Calculated properties

According to r2SCAN+rVV10, cubic Ag3Se4Ta (P-43m) has a calculated density of 5.85 g/cc, an energy above the lowest-energy combination of other phases of 11 meV/atom and a cohesive energy of 4.01 eV atom⁻¹.